Calculated properties

* NiSi [Pnma], Ni-rich by 0.2 at.%: RPBE + dilute-defect thermodynamics (remark: the same calculation in r2SCAN missed its lab check on diffusion in compounds; a lower path may exist) Q_eff (E_f + Em) for diffusion via Ni vacancies, ∥ a, 300 °C 4.26 eV, apparent a-axis diffusion activation energy at 300 °C, Ni antisite–vacancy complex mechanism, formation plus migration 1.99 eV, apparent a-axis diffusion activation energy at 300 °C, Si antisite–vacancy complex mechanism, formation plus migration 7.61 eV